Computed values

VASP (PBEsol with hybrid band edges) run on ZnTe (dopant: Li, doping density: 10^16.8/cm³, growth: 1000 °C at anion share 0.98) finished: log10 of the holes per cm³ = 17.89, log10 of the compensating charge per cm³ = 15.74, supersaturation = -1.07 eV